## Mg10Ni5Sc4O21 (C2/m)
HSE06 hybrid DFT results
calculated least direct gap: 4.98 eV
density: 4.38 g/cm³
energy above competing phases: 48 meV/atom

## RbNaTeO3 (P21/c)
HSE06 hybrid DFT results
calculated least direct gap: 4.90 eV

## Ba2TeS (R-3m)
HSE06 hybrid DFT results
calculated least direct gap: 2.70 eV
calculated band gap with spin-orbit coupling: 2.08 eV

## Cs6Cu12ScTi2Mo2ReTe8Se12S4 (Pm)
HSE06 hybrid DFT results
calculated least direct gap: 0.58 eV
calculated band gap with spin-orbit coupling: 0.48 eV

## InSnI3 (Pnma)
HSE06 hybrid DFT results
calculated least direct gap: 2.55 eV
calculated band gap with spin-orbit coupling: 2.24 eV

## Ag8BiIn8Te7S7At (P1)
HSEsol results
calculated least direct gap: 0.76 eV
density: 5.95 g/cm³
energy above competing phases: 62 meV/atom

## GaAlTe2 (R3m)
HSE06 hybrid DFT results
calculated least direct gap: 2.03 eV
calculated band gap with spin-orbit coupling: 1.52 eV

## In2SnO5 (C2/c)
HSE06 hybrid DFT results
calculated least direct gap: 3.07 eV
calculated band gap with spin-orbit coupling: 3.00 eV
density: 6.95 g/cm³
energy above competing phases: 37 meV/atom

## Sr4Bi2O (P2_1/c)
HSE06 hybrid DFT results
calculated least direct gap: 0.97 eV

## PrAlO3 (R-3c)
HSE06 hybrid DFT results
remark: 4f levels left out
calculated least direct gap: 5.50 eV

## Ra2Pa2O7 (Cmcm)
HSE06 hybrid DFT results
calculated least direct gap: 4.37 eV

## Rb3Zr2I7 (P-1)
HSE06 hybrid DFT results
calculated least direct gap: 0.93 eV